Simulation summary

Calculations on Ti₄TaAg₃Al₂ (space group P4mm, #99) with DFT (PBEsol) yield an enthalpy of formation of -0.12 eV atom⁻¹.
With MACE-MPA-0 (machine-learned potential), we obtain for Ga₄Al₂N₃P₃ (space group C222, #21) an enthalpy of formation of -0.44 eV atom⁻¹.
Calculations on TaNb7Mo4 (space group I4/mmm) with DFT (r2SCAN) yield an enthalpy of formation of -0.09 eV atom⁻¹.
Calculations on Cu3C (space group R-3c) with MACE-MPA-0 (machine-learned potential) yield an enthalpy of formation of 0.55 eV atom⁻¹.
Calculations on CuAu-ordered CuGaS2 (space group P-4m2) with DFT (LDA) yield an enthalpy of formation of -0.69 eV atom⁻¹.
With DFT (r2SCAN), we obtain for TaPt (space group Pmma, #51) an enthalpy of formation of -0.66 eV atom⁻¹.
Calculations on RbMgSbI6 (space group P312) with r2SCAN+D3(BJ)-ATM yield an enthalpy of formation of -1.18 eV atom⁻¹.
Calculations on Na₃AgBr₃I (space group Pm3̄m, #221) with vdW-DF-cx yield an enthalpy of formation of -1.47 eV atom⁻¹.
Calculations on BaPd₂Ga (space group R3̄m, #166) with optB88-vdW yield an enthalpy of formation of -0.67 eV atom⁻¹.
With MACE-MPA-0 (machine-learned potential), we obtain for V₆B₃C (space group Amm2, #38) an enthalpy of formation of -0.62 eV atom⁻¹.
Calculations on W3Sn (space group Pm-3n) with PET-OMat-S (machine-learned potential) yield an enthalpy of formation of 0.39 eV atom⁻¹.
Calculations on CsLiCdO₂ (space group C2/m, #12) with rVV10 (remark: doubtful: it includes the strain energy of another functional's geometry) yield an enthalpy of formation of -1.49 eV atom⁻¹.
Calculations on HfMnAu4 (space group C2/m) with OFR2 (remark: doubtful: it includes the strain energy of another functional's geometry) yield an enthalpy of formation of -0.39 eV atom⁻¹.
With DFT (LDA), we obtain for BaSr₅S₂Se₄ (space group Cm, #8) (remark: doubtful: it includes the strain energy of another functional's geometry) an enthalpy of formation of -2.30 eV atom⁻¹.
Calculations on ZnPb₃S₂Se₂ (space group Pmm2, #25) with DFT (r2SCAN) yield an enthalpy of formation of -0.60 eV atom⁻¹.
Calculations on V₂Cu₃Pd₃ (space group C222, #21) with WC (remark: not the ground state; doubtful: it includes the strain energy of another functional's geometry) yield an enthalpy of formation of -0.09 eV atom⁻¹.
Calculations on AlPt₂In (space group Pmm2, #25) with DFT (PBEsol) yield an enthalpy of formation of -0.60 eV atom⁻¹.
Calculations on Y2Zr2Ir4AlGa (space group C222) with DFT (r2SCAN) yield an enthalpy of formation of -0.90 eV atom⁻¹.
Calculations on TiNb3B4 (space group Pmm2) with DFT (r2SCAN) yield an enthalpy of formation of -0.88 eV atom⁻¹.
With DFT (PBEsol), we obtain for SrI₂ (space group P6̄2m, #189) an enthalpy of formation of -1.89 eV atom⁻¹. When SrI2 (Pbca) is measured, the formation enthalpy is -135.5 kcal/mol (298 K).
With r2SCAN+rVV10, we obtain for KHg₂InSe₄ (space group I222, #23) an enthalpy of formation of -0.66 eV atom⁻¹.
With hybrid DFT (HSE06), we obtain for In₃GaP₃Sb (space group Pmm2, #25) an enthalpy of formation of -0.28 eV atom⁻¹.
Calculations on ScMo₂B₄ (space group Immm, #71) with DFT (PBEsol) yield an enthalpy of formation of -0.74 eV atom⁻¹.
With WC, we obtain for BaAgO₂ (space group P4/mmm, #123) an enthalpy of formation of -1.62 eV atom⁻¹.
With DFT (r2SCAN), we obtain for Bi₄TeSO₁₂ (space group C222, #21) an enthalpy of formation of -1.28 eV atom⁻¹.
Calculations on Li3Cu (space group Pmm2) with DFT (PBEsol) yield an enthalpy of formation of 0.06 eV atom⁻¹.
With OFR2, we obtain for Zn₃AsBr₃ (space group Pm, #6) an enthalpy of formation of -0.77 eV atom⁻¹.
Calculations on Sc₅Al₃N₈ (space group P4mm, #99) with DFT (PBEsol) yield an enthalpy of formation of -1.70 eV atom⁻¹.
With DFT (r2SCAN), we obtain for InSn₃C₃N (space group Pm, #6) an enthalpy of formation of 0.51 eV atom⁻¹.
With PET-OMat-S (machine-learned potential), we obtain for Ta4CN (space group C2/m) an enthalpy of formation of -0.76 eV atom⁻¹.
Calculations on SrNi3Si2 (space group P6/mmm) with revTPSS yield an enthalpy of formation of -0.51 eV atom⁻¹.
Calculations on RbLiZnF₆ (space group P312, #149) with MS2 (remark: doubtful: it includes the strain energy of another functional's geometry) yield an enthalpy of formation of -1.95 eV atom⁻¹.